First-principles data

Formula	Symmetry	Theory	Result
UTa3C2N2	P-3m1	DFT (r2SCAN)	density 14.73 g cm⁻³; energy relative to competing phases 52 meV/atom; E_coh 7.81 eV/atom; electronic DOS g(EF) 0.18 per eV per atom
BeSiO3	R-3	DFT (r2SCAN)	density 3.54 g cm⁻³; energy relative to competing phases 259 meV/atom; E_coh 6.15 eV/atom